First-principles data

Within PET-OMat-S (machine-learned potential), an As substitutional on Se (AsSe) (site 9 of 9) in Ta4MoSSe9 [Cm] (substituted fraction x = 1/27) (remark: doubtful: it includes the strain energy of another functional's geometry) is found to have a substitution energy of 1.19 eV.
An In substitutional on Ge (InGe) (site 1 of 3) in Ge3Si3C4 [Imm2] (substituted fraction x = 1/15) was studied in PET-OMat-S (machine-learned potential), where its substitution energy equals 0.63 eV.
A Ge substitutional on Al (GeAl) in CuAlSTe [I212121] (substituted fraction x = 1/8) was studied in r²SCAN+D3(BJ), where its substitution energy equals 2.34 eV.
Hf substituting for Zr in K2SnZrSe4 [P2/m] (1 in 4) was studied in r2SCAN, where its substitution energy equals 0.19 eV.
Within SevenNet-l3i5+D3(BJ) (machine-learned potential), Pt substituting for Hf (site 2 of 3) in Hf3ZrS7Se [Pm] (1 in 6) is found to have a substitution energy of 4.44 eV.
Within BEEF-vdW, a Sc substitutional on Ta (ScTa) in Ta3Ni [Pm-3n] (substituted fraction x = 1/24) is found to have a substitution energy of 0.10 eV.
A Sn substitutional on Ga (SnGa) in Zr4GaAl [P4/mcc] (substituted fraction x = 1/4) was studied in r2SCAN, where its substitution energy equals 0.01 eV.
Within HSE06, Ni substituting for In in TiAl3-type Pd3In [I4/mmm] (1 in 8) (remark: doubtful) is found to have a substitution energy of 2.13 eV.
Within r2SCAN, an As substitutional on P (AsP) in La8P3NS3 [R-3m] (substituted fraction x = 1/6) is found to have a substitution energy of 0.15 eV.
Within PBEsol, an In substitutional on Sn (InSn) in K2SnHfSe4 [P2/m] (substituted fraction x = 1/4) is found to have a substitution energy of 0.13 eV.
Within HSE06, a Sr substitutional on K (SrK) in KNaRu2O6 [C2/c] (substituted fraction x = 1/4) (remark: not the ground state) is found to have a substitution energy of -2.04 eV.
Within r2SCAN, Mg substituting for Mn in CrMnAs [P4/nmm] (1 in 8) (remark: doubtful: it includes the strain energy of another functional's geometry) is found to have a substitution energy of -0.64 eV.
Cd substituting for Si in MgCu2SiSe4 [Pmn21] (1 in 4) was studied in WC (remark: doubtful: it includes the strain energy of another functional's geometry), where its substitution energy equals 1.09 eV.
An O substitutional on C (OC) (site 1 of 3) in Ti3MoC3N [R3m] (substituted fraction x = 1/12) was studied in r2SCAN, where its substitution energy equals -3.42 eV.
Within PBEsol, a vanadium substitutional on Mn (site 1 of 2) in MgCuMn3O8 [C2/m] (substituted fraction x = 1/6) (remark: doubtful) is found to have a substitution energy of -1.89 eV.
A Ga substitutional on Cu (GaCu) in NiAs-type SnCu (substituted fraction x = 1/16) was studied in optB88-vdW (remark: doubtful: it includes the strain energy of another functional's geometry), where its substitution energy equals 0.06 eV.
Within PET-OMat-S (machine-learned potential), a Pb substitutional on Sc (PbSc) (site 2 of 2) in Y2Sc2GaN5 [R3m] (substituted fraction x = 1/6) is found to have a substitution energy of 6.51 eV.
A S substitutional on Cl (SCl) in KClF6 [R-3] (substituted fraction x = 1/4) was studied in HSE06 (remark: doubtful: it includes the strain energy of another functional's geometry), where its substitution energy equals -6.52 eV.
A B substitutional on N (BN) in Ti3Zn3N [Fd-3m] (substituted fraction x = 1/4) was studied in SevenNet-l3i5 (machine-learned potential), where its substitution energy equals 2.86 eV.
Within BEEF-vdW, a Hg substitutional on Zn (HgZn) in MgPd9Zn2 [P4/mmm] (substituted fraction x = 1/8) (remark: doubtful: it includes the strain energy of another functional's geometry) is found to have a substitution energy of 1.06 eV.
Within PET-MAD-S 1.6 (machine-learned potential), Te substituting for P (site 2 of 3) in GaAlNP [Cm] (1 in 9) is found to have a substitution energy of 1.47 eV.
A Zr substitutional on Hf (ZrHf) in Ca3Hf2TaN6 [C2/m] (substituted fraction x = 1/6) was studied in PET-OMat-S (machine-learned potential), where its substitution energy equals 0.26 eV.
Within r2SCAN, a Ga substitutional on Zn (GaZn) in ZnBF5 [C2/c] (substituted fraction x = 1/4) is found to have a substitution energy of 1.88 eV.
A Sb substitutional on Ge (SbGe) in SrMgGe [Pnma] (substituted fraction x = 1/8) was studied in MACE-MPA-0 (machine-learned potential), where its substitution energy equals -0.62 eV.